DFT results

We ran DFT (PBEsol) on PbTi3O7 (P2_1/m, No. 11) and found that its E_onset (α = 10 μm⁻¹) is 3.100 eV, its 589 nm reflectivity is 23.59 %, its refractive index at 589 nm is 2.889, its extinction coefficient at 589 nm is 0.001, its refractive index at 193 nm is 2.403 and its extinction coefficient at 193 nm is 1.459.
When a (110) slab of Cs2NaScH6 (Fm-3m, No. 225) (6.3 Å thick) is calculated with N12-SX, the theoretical E_g is 4.0 eV.
When a (100) slab of Ti2Ni2Al (P4/mbm, No. 127) (10.1 Å thick) is calculated with DFT (PBEsol), the work function is 3.9 eV.
When a substitutional vanadium impurity at the Nb site (site 3 of 6) in Nb14WPt (Cmmm, No. 65) (sublattice concentration 1/28) is calculated with DFT (PBEsol), the energy of substitution is 0.3 eV.
We ran r²SCAN+D3(BJ) on HfZrS2Te2 (Cm) and found that its average spacing between adjacent layers is 6.470 Å.
When a (110) slab of Sc3Ru2Co (P4/mmm, No. 123) (8.9 Å thick) is calculated with hybrid DFT (HSE06) (remark: doubtful: it includes the strain energy of another functional's geometry), the γ_surf is 2.2 J/m^2.
When the Ni_Ge defect in Cr3Ge (Pm-3n, No. 223) (sublattice concentration 1/8) is calculated with OFR2, the density of electronic states g(E) within roughly 0.4 eV on either side of the Fermi level is 0.776 states/eV per atom.
We ran AM05 on TiCu2Al (Fm-3m, No. 225) and found that its density of electronic states g(E) within roughly 0.4 eV on either side of the Fermi level is 0.466 states/eV per atom.
When a (001) film of CsNaZnS2 (about 8 Å thick (on the ordered crystal's own axes), with Te for the outermost S) is calculated with hybrid DFT (HSE06), the theoretical smallest valence-to-conduction band gap at the same k-point is 2.748 eV.
When rutile iridium dioxide is calculated with DFT (PBEsol), the density of electronic states g(E) within roughly 0.4 eV on either side of the Fermi level is 0.463 states/eV per atom.
We ran hybrid DFT (HSE06) on the As_Sn defect (2-fold site) in CaSn2O4 (Imma, No. 74) (8.33% As-doped) and found that its cell length a is 6.194 Å, its lattice constant b is 7.604 Å, its unit cell dimension c is 9.279 Å, its average distance from the dopant site to its 2 nearest neighbors is 1.812 Å and its relative variation of the volume per atom is 1.148 %.
When MgSc3Pd2 (P4/mmm, No. 123) is calculated with DFT (PBEsol), the lowest ω_opt(Γ) (< 0 if imaginary) is 81.91 cm-1.